Computed values

ωB97X-D3(BJ) run on gaseous butyrolactone, name: γ-butyrolactone finished: least positive Hirshfeld partial charge among the oxygen atoms = -0.28 e, most positive Hirshfeld charge on a single O atom = -0.13 e, Hirshfeld charge on the C atom not bonded to H = 0.19 e, minimum Hirshfeld charge on a single CH2 group = 0.03 e, most positive Hirshfeld charge on a single CH2 group = 0.13 e
ωB97X-D3(BJ) run on gaseous AcOMe⁻, doublet, in loosely held pieces, anion of: methyl acetate (remark: the ion is at best metastable) finished: least positive Hirshfeld partial charge among the oxygen atoms = -0.45 e, most positive Hirshfeld charge on a single O atom = -0.43 e, Hirshfeld spin population on each O atom = 0.00
ωB97X-D3(BJ) run on gaseous butyrolactone⁺, doublet, cation of: γ-butyrolactone finished: least positive Hirshfeld partial charge among the oxygen atoms = -0.02 e, most positive Hirshfeld charge on a single O atom = 0.10 e, Hirshfeld charge on the C atom not bonded to H = 0.29 e, minimum Hirshfeld charge on a single CH2 group = 0.15 e, most positive Hirshfeld charge on a single CH2 group = 0.27 e, minimum Hirshfeld spin population on any O atom = 0.03
ωB97X-D3(BJ) run on gaseous O3, name: ozone finished: least positive Hirshfeld partial charge among the oxygen atoms = -0.08 e, most positive Hirshfeld charge on a single O atom = 0.16 e